DFT results

Crystal, Space group, Functional, Calculated bandgap energy [eV]
C1 Fe2 Si2 Zr2, #12, MVS, 0.00